DFT results

formula & space group & case & method & remark & result \\
\hline
dissociative electron ionisation of an isolated W(O)H$_2$ molecule into W(O)H⁺, atomic hydrogen and 2 outgoing electrons & - & - & r2SCAN-D4//ωB97X-D3(BJ) & not checked against measurements & 0 K thermochemical threshold energy 11.20 eV \\
fluorinated α-Al2O3(0001), with 10.2 F per nm² & - & reaction Al* + 3 F* + 2 Al(CH3)3(g) → Al vacancy + 3 AlF(CH3)2(g) at a top Al atom (originally bonded to 3 F and 3 O), in a rebuilt form of the surface, 1.37 nm² cell & RPBE//r2SCAN+rVV10 & r2SCAN+rVV10 missed its lab check on which materials etch; the starting site has a lower form; the surface has many rebuilt forms, and lower ones may exist & total reaction energy per atom removed 2.27 eV \\
beta-Si$_3$N$_4$ & P6$_3$/m & silicon-site tantalum ($\mathrm{Ta_{Si}}$), charge 0, spin 1/2, about Cs symmetry, nucleus: Si with 4 N at 1.69 to 1.74 Å, 3.04 Å from the atom with the most spin, mean of 2 alike & PBEsol on HSE06 geometries & - & ∫(ρ↑ − ρ↓) dV over the atom's Voronoi cell 0.014 electrons \\
gas-phase reaction Ga(OtBu) → Ga(OH) + Me2C=CH2 & - & - & transition-state theory on ωB97M-V//PBE0-D3(BJ) & not checked against measurements & common logarithm of the unimolecular rate coefficient in the high-pressure limit (s⁻¹), 200 °C -15.1; common logarithm of the unimolecular rate coefficient in the high-pressure limit (s⁻¹), 300 °C -10.1; common logarithm of the unimolecular rate coefficient in the high-pressure limit (s⁻¹), 400 °C -6.6 \\